{"compound": "pristine (100) face of TiC", "system": "ordered monolayer of the thiol C12H26S (R-SH → RS* + ½ H2, R = dodecyl), areal density 5.36 nm⁻², 1-molecule supercell", "method": "r2SCAN+rVV10 on rev-vdW-DF2 geometries", "remark": "this kind of calculation missed its lab check; such changes were mostly too negative", "work function difference (coated minus uncoated) [eV]": -2.22}
{"compound": "Ru(0001) with a quarter monolayer of atomic oxygen adsorbed at hcp hollows in a (2×2) arrangement", "system": "surface Ru atom (bonded to 9 Ru, and to O of the adsorbate; 1.2 Å below the adsorbate-free surface's top heavy atom) beside intact adsorbed BuPO3H2, coverage = 0.57/nm2", "method": "r2SCAN ΔSCF on r2SCAN+rVV10 geometries", "remark": "its lab check passed, but had no case like this", "Ru 3d5/2 core-level binding energy relative to EF (calibrated against one experimental peak) [eV]": 279.80, "Ru 3d5/2 BE shift from the substrate signal [eV]": -0.19, "initial-state component of the Ru 3d5/2 binding energy shift with respect to the substrate line [eV]": -0.14, "final-state (screening) contribution to the Ru 3d5/2 binding energy shift from the substrate line [eV]": -0.05}
{"compound": "a Ga dangling bond (backed by three N) with added CH3 near the interface of Si3N4 on the polar faces of GaN", "system": "0.6 Å into the GaN from interface 1, the Ga face, (0001), of GaN against Si3N4", "method": "r2SCAN", "remark": "one site in one model; a metastable level in HSE06; the glass itself may hold the carrier; a lower structure may be missing; the carrier is trapped on other atoms nearby; its depth differs with its charge; the same calculation in HSE06 missed its lab check", "thermodynamic charge transition level ε(+1/0) referenced to the GaN valence band maximum [eV]": 0.33}
{"compound": "rhombohedral BaTiO3", "space_group": "R3m", "system": "Gd on Ba's site", "method": "HSE06", "remark": "this charge state isn't settled", "closest gadolinium–oxygen distance, charge state +1 [angstrom]": 2.34, "off-centre displacement of the Gd atom at charge +1 [angstrom]": 0.41, "closest gadolinium–oxygen distance, charge state 0 [angstrom]": 2.36, "off-centre displacement of the Gd atom at charge 0 [angstrom]": 0.41}
{"compound": "polar orthorhombic (Pca21) ZrO2 with Ga on 6.25% of the cation sites and compensating vacancies on 1.56% of the O sites", "system": "(111) film at +1% biaxial strain, one quasi-random Zr30Ga2O63 cell, uniform polarization reversal with oxygen crossing the cation planes, through Pbcm", "method": "r2SCAN+rVV10", "mean anion shift relative to the cation sublattice [angstrom]": 0.785, "anion effective charge Z_eff averaged over its displacement [e]": -2.01}
{"compound": "amorphous multicomponent oxide with In, Ga and Zn cations in a mole ratio of 2:1:1", "system": "O atom (bonded to 3 In; 2.98 Å from the defect) at an O vacancy with one H 2.6 Å away (charge -1; as H on metal; the missing O was bonded to 3 In; the metals nearest to the vacant site are In at 1.7 Å, In at 1.8 Å, In at 2.3 Å, In at 3.1 Å and Ga at 3.4 Å)", "method": "r2SCAN", "remark": "not checked against measurements; a learned potential made the glass; it may ionize in a larger cell; metals trap two of the electrons, and in HSE06 such forms are almost never as stable as charge +1; without the cell's charged background, about 0.2 eV higher per unit of positive charge; with the core hole its sign may differ", "initial-state ΔBE(O 1s) vs. the O mean in the defect-free film [eV]": -0.57, "initial-state oxygen 1s core-electron binding energy minus that of the same atom without the defect [eV]": 0.05}
{"compound": "silicon carbide (SiC)", "space_group": "F-43m, #216", "system": "under uniaxial tension along [221], all other stress components relaxed", "method": "RPBE", "remark": "the same calculation in r2SCAN missed its lab check", "ideal tensile strength (first maximum of the true stress) [GPa]": 44.3}
{"compound": "rhodium silicide (RhSi)", "space_group": "Pnma, #62", "system": "platinum at an interstitial site", "method": "PBEsol on r2SCAN geometries", "remark": "not checked against measurements; it pushes an atom of Rh off its site", "dissolution energy of Pt, referenced to bulk Pt [eV]": 2.81}
{"compound": "rock-salt CaO supercell with 1 of its 16 Ca atoms replaced by Be", "system": "space group R3m, zero stress, pseudocubic axes with a ≤ b ≤ c", "method": "r2SCAN+rVV10", "remark": "not checked against measurements", "lattice parameter a [angstrom]": 4.760, "b [angstrom]": 4.760, "length of lattice vector c [angstrom]": 4.760, "formula unit volume Vfu [Å³]": 26.96, "largest absolute difference between a cell angle and 90° [deg]": 0.6}
{"compound": "NbAl3", "space_group": "I4/mmm", "system": "dissolved Mn, rich limits set by the pure elements or spontaneous vacancies, ignoring other compounds", "method": "optB86b-vdW on r2SCAN geometries", "remark": "the same calculation in r2SCAN missed its lab check", "Nb-rich equilibrium activation enthalpy of diffusion via V_Al, with its most stable site as the zero of energy [eV]": 2.87, "equilibrium Ea for Al-vacancy-assisted diffusion from the ground-state site, Al-rich [eV]": 4.96}
{"compound": "2H-molybdenum ditelluride", "system": "iridium dopant on a molybdenum site", "method": "HSE06", "remark": "spin-orbit coupling matters here, and is left out; less sure for a partly filled d or f shell", "(+/0) level relative to the valence band maximum [eV]": 0.35, "(+/0) level's depth below the conduction band minimum [eV]": 0.86, "(0/-) level relative to the valence band maximum [eV]": 0.82, "(0/-) level's depth below the conduction band minimum [eV]": 0.39}
{"compound": "TiBr4* + SiH3* → TiBr3* + SiH3Br* over Si/Ti-terminated C54 TiSi2(131), with the axes ordered a < b < c", "method": "r2SCAN+rVV10//rev-vdW-DF2", "remark": "this method puts whole depositions too far uphill", "ΔEr (each adsorbed species calculated separately) [eV]": 0.37}
{"compound": "gas-phase dissociation MoCp(OH)2 → MoCp(OH) + OH", "method": "CCSD(T)//ωB97X-D3(BJ)", "remark": "not checked against measurements; a ground state's spin is unsure", "bond dissociation energy at 0 K [eV]": 3.74}
{"compound": "dissociation of Ir(CH2CHCH2)(CO)3* into Ir(CH2CHCH2)(CO)2* and CO* on the Ir(211) surface precovered with CO at 7.7 nm⁻²", "system": "1.82 nm² surface supercell", "method": "harmonic transition-state theory on optB88-vdW//rev-vdW-DF2", "remark": "the same calculation in rev-vdW-DF2 missed its lab check on clean surfaces' barriers; an adsorbed state may be short-lived; it may split as it lands; may be too fast, as any rise to the separated fragments isn't counted", "log10 kf(200 °C) in s⁻¹": 12.2, "log10 kf(300 °C) in s⁻¹": 12.3, "log10 kf(400 °C) in s⁻¹": 12.4}
{"compound": "HZO (HfZrO4)", "space_group": "Pc, #7", "system": "aluminum-tungsten pair (Al_Zr–W_Hf), ordered alloy, lowest-energy configuration for each charge state", "method": "r2SCAN", "remark": "the supercell may bias an open shell's anisotropy; not checked against measurements", "linear strain dependence of the formation energy under in-plane biaxial tension on (001), defect charge -1, Fermi level pinned at the valence band edge [meV/%]": 95, "linear coefficient of E_f(ε) for uniaxial stress in the [100] direction, ε > 0 in tension, charge state -1, εF at the VBM [meV/%]": 20}
{"compound": "gallium zinc oxide (amorphous, 1 Ga per 5 Zn)", "system": "O atom (bonded to 4 Zn; 2.89 Å from the defect) at an O vacancy (charge 0; the missing O was bonded to 1 Ga and 2 Zn; nearest metals Ga at 1.5 Å, Zn at 1.5 Å, Zn at 1.8 Å, Ga at 3.1 Å and Zn at 3.2 Å)", "method": "r2SCAN", "remark": "not checked against measurements; a learned potential made the glass; with the core hole its sign may differ", "initial-state ΔBE(O 1s) vs. the O mean in the defect-free film [eV]": -0.04, "initial-state oxygen 1s core-electron binding energy minus that of the same atom without the defect [eV]": 0.07}